Simulation summary

r²SCAN gives LiC2HO4·H2O [No. 1] a bulk modulus of 34 GPa.
r²SCAN+rVV10 predicts that RbAgCdBr4 [No. 11] has a computed band gap of 2.7 eV.
r²SCAN predicts that Sr5Zr3F22 [No. 18] has a computed least direct gap of 6.26 eV.
r²SCAN gives Mg5Ag4Ga4 [No. 87] an absorption of a small sphere in water (400 to 700 nm) of 7.7 μm²/μm³ and an absorption of a small sphere in water (700 to 1350 nm) of 2.0 μm²/μm³.
r²SCAN+rVV10 gives Y4GeSbTe2 [No. 10] a mean Bader charge (Y) of 1.72 e, a mean Bader charge (Ge) of -2.16 e, a mean Bader charge (Sb) of -1.83 e and a mean Bader charge (Te) of -1.44 e.
r²SCAN predicts that Ba4SrAu2O8 [No. 139] has an elastic constant (C11) of 121 GPa, an elastic constant (C12) of 106 GPa, an elastic constant (C13) of 43.5 GPa, an elastic constant (C33) of 171 GPa, an elastic constant (C44) of 30.1 GPa and an elastic constant (C66) of 67.3 GPa.
r²SCAN gives Zr2Fe2Ni5 [No. 12] a field gradient Vzz (Zr) of 4.27 ×10²¹ V/m², a field gradient's asymmetry (Zr) of 0.12, a quadrupole coupling size (Zr) of 18.2 MHz, a highest NQR line (Zr) of 5.44 MHz, a field gradient Vzz (Fe) of -5.98 ×10²¹ V/m² and a field gradient's asymmetry (Fe) of 0.17.
HSE predicts that Ba2BeSb2 [No. 72] has a computed least direct gap of 1.01 eV, a computed band gap with spin-orbit coupling of 0.70 eV and a computed least direct gap with spin-orbit coupling of 0.86 eV.
r²SCAN predicts that ScNbCu [No. 129] has a reflectance (450 nm) of 52 %, a reflectance (550 nm) of 53 %, a reflectance (633 nm) of 55 % and a reflectance (650 nm) of 55 %.
r²SCAN gives La2RhPdP2 [No. 187] an elastic constant (C11) of 196 GPa, an elastic constant (C12) of 123 GPa, an elastic constant (C13) of 63.5 GPa, an elastic constant (C33) of 165 GPa and an elastic constant (C44) of 38.9 GPa.
r²SCAN predicts that Fr3RhH6 [No. 225] has a r2SCAN gap without the coupling of 3.09 eV.
r²SCAN+U gives BiCrBO5 [No. 15] an electrons per atom (filled shells, Bi 6s) of 1.8, a band centre from the Fermi level (filled shells, Bi 6s) of -8.65 eV, an electrons per atom (filled shells, Bi 6p) of 1.2, a band centre from the Fermi level (filled shells, Bi 6p) of -4.72 eV, an electrons per atom (filled shells, Cr 3d) of 4.0 and a band centre from the Fermi level (filled shells, Cr 3d) of -3.50 eV.
r²SCAN gives Rb3As5O9 [No. 157] a computed band gap of 3.6 eV.
HSE predicts that ZnIn2Se3S [P1] has a computed band gap of 2.1 eV.
r²SCAN predicts that Au9InBi2 [No. 2] has a computed band gap with spin-orbit coupling of 0.00 eV.
r²SCAN gives TiW [No. 38] a mean Bader charge (Ti) of 1.01 e and a mean Bader charge (W) of -1.01 e.